DFT results

B2 TiCo
functional: optB88-vdW
V/N: 13.1 Å³/atom

alpha-BeO
functional: r2SCAN+D4
compression modulus: 228 GPa
measured: bulk modulus 220 GPa